1. bare, unpassivated (110) RuAl, surface Ru atom (bonded to 6 Al and 4 Ru, and to Cl of the adsorbate; level with the adsorbate-free surface's top heavy atom; one of 3 alike) beside reacted WOCl4 (split into Cl3OW (on Al and Ru) and Cl (on Al and Ru)), coverage 1.00 per nm²: PBEsol ΔSCF on r2SCAN+rVV10 geometries (remark: its lab check passed, but had no case like this; other products may be lower) Ru 3d5/2 BE shift from the substrate signal -0.04 eV